First-principles data

formula & space group & method & result \\
\hline
AlSi4C4N & R3m & r2SCAN+rVV10 & density 3.24 g/cm³; energy above competing phases 29 meV/atom; cohesive energy 6.43 eV/atom \\
NaHfTa6Bi & P4/nmm & r2SCAN & volume 21.0 Å³ per atom \\
Sr5V3O13 & P63/m & r2SCAN & energy of a vacancy of O in a face 3.64 eV \\
Mn(TeO4)(TeO3) & P-3 & r2SCAN+U+rVV10 & volume 14.1 Å³ per atom \\